{"compound": "CoGa2", "space_group": "P4/mmm", "method": "r2SCAN meta-GGA", "hydrostatic bulk modulus [GPa]": 132}
{"compound": "I3 In1 Li1 Tl1", "space_group": "P21/m", "method": "r²SCAN+rVV10", "field gradient Vzz (In) [×10²¹ V/m²]": -3.09, "field gradient's asymmetry (In)": 0.34, "quadrupole coupling size (In) [MHz]": 57.6, "highest NQR line (In) [MHz]": 9.51}
{"compound": "C2 Sn1 V4 Zn1", "space_group": "P-6m2", "method": "r2SCAN meta-GGA", "volume [Å³ per atom]": 12.7}
{"compound": "Ba1 Ni1 O6 Pu1", "space_group": "C2/c", "method": "r²SCAN+U", "electrons per atom (filled shells, Pu 5f)": 4.7, "band centre from the valence band top (filled shells, Pu 5f) [eV]": -2.07, "electrons per atom (filled shells, O 2p)": 4.7, "band centre from the valence band top (filled shells, O 2p) [eV]": -2.48}
{"compound": "Cs1 Na1 Po1", "space_group": "P4/nmm", "method": "r²SCAN shifted to the HSE06 gap+SOC", "calculated onset above band gap [eV]": 0.21, "onset of direct absorption at 10 per μm [eV]": 2.79, "direct absorption at 589 nm [per μm]": 4.3, "efficiency of an ideal solar cell 0.5 μm thick by direct absorption [%]": 25.2}
{"compound": "Au1 Cs1 Rb1 Sb1", "space_group": "P21/m", "method": "r²SCAN+SOC", "valence spin splitting [meV]": 0.00, "valence spin splitting coefficient α [eV Å]": 0.00, "conduction spin splitting [meV]": 0.00, "conduction spin splitting coefficient α [eV Å]": 0.00}
{"compound": "ScPt9Sb2", "space_group": "P4/mmm", "method": "r2SCAN meta-GGA", "mean interband ε2 from 800 to 2500 nm": 26}
{"compound": "Ag2 Cr3 Nb1 S8", "space_group": "C2", "method": "r²SCAN shifted to the HSE06 gap", "refractive index at long wavelengths": 3.58, "electronic permittivity": 12.8, "refractive index at 589 nm": 3.40, "birefringence at long wavelengths": 0.322, "birefringence at 589 nm": 0.136, "onset of direct absorption at 1 per μm [eV]": 0.67}
{"compound": "LaYSn6", "space_group": "P4/mmm", "method": "r2SCAN meta-GGA", "interband ε2 (0.5 eV)": 90, "interband ε2 (0.75 eV)": 43, "interband ε2 (1 eV)": 46, "interband ε2 (1.25 eV)": 39, "interband ε2 (1.5 eV)": 30, "interband ε2 (2 eV)": 23}
{"compound": "Ca2 Pu1 Te3", "space_group": "Immm", "method": "r²SCAN+rVV10", "sizes of spin moments (with spin-orbit coupling, Pu) [μB]": 5.19}
{"compound": "ScRu2GaC", "space_group": "Cmcm", "method": "r2SCAN meta-GGA", "electrons per atom (filled shells, Ga 4p)": 2.3, "band centre from the Fermi level (filled shells, Ga 4p) [eV]": -3.07, "electrons per atom (filled shells, C 2p)": 3.0, "band centre from the Fermi level (filled shells, C 2p) [eV]": -4.86}
{"compound": "O9 Te2 V2", "space_group": "Fdd2", "method": "r2SCAN meta-GGA", "gap slope with pressure [meV/GPa]": -50.1, "calculated gap slope with log volume [eV]": 1.96, "calculated least direct gap slope with log volume [eV]": 1.96, "hydrostatic bulk modulus [GPa]": 39.1}
{"compound": "YAsS", "space_group": "Pnma", "method": "HSE06 hybrid DFT", "calculated band gap [eV]": 0.00}
{"compound": "Ca2 Cs3 F9 Rb1", "space_group": "P-3m1", "method": "HSE06 hybrid DFT", "calculated gap of one spin [eV]": 8.83}
{"compound": "Mg5ZnIn2", "space_group": "P63/mmc", "method": "r2SCAN meta-GGA", "width of hyperbolic range [eV]": 0.00, "mean interband ε2 from 800 to 2500 nm": 39}
{"compound": "Bi3 Nb12 Sb1", "space_group": "Pmmm", "method": "r2SCAN meta-GGA", "remark": "metallic, and in good metals electrons carry most of the heat", "bulk over shear modulus": 2.29, "longitudinal sound speed [km/s]": 5.16, "transverse sound speed [km/s]": 2.71, "mean sound speed [km/s]": 3.03, "Debye temperature [K]": 338, "minimum lattice thermal conductivity [W/(m K)]": 0.83}